DFT results

Crystal, Space group, System, Method, Remark, Work function [eV]
monoclinic Ba4Sr2Ca3 (001), #12, 9.9 Å thick film, DFT (PBEsol), -, 2.47
monoclinic Fe2AgS3 (001), #14, 10.6 Å thick film, DFT (PBEsol), doubtful, 5.17
TiCu4, Pnma, "(100) surface, 4.5 Å film", r2SCAN+D3(BJ), -, 4.59
tetragonal AuCuIn (100), #107, 8.5 Å thick film, DFT (r2SCAN), -, 4.30